Calculated properties

formula & case & functional & remark & log10 of the reaction probability per collision from the gas (300 °C, if the layer doesn't block it) \\
\hline
reaction Ru(EtCp)2* → Ru(cyclo[C(CHCH3)CHCHCHCH])(EtCp)* + H* on Ru(0001) precovered with 5.0 O per nm² & periodic surface cell of 1.59 square nanometres & harmonic transition-state theory on RPBE//rev-vdW-DF2 & the barrier may be too high, as the path starts above the reactants' lowest state; any barrier to entering the layer is left out; may be too fast, as any rise to the separated fragments isn't counted & -18.7 \\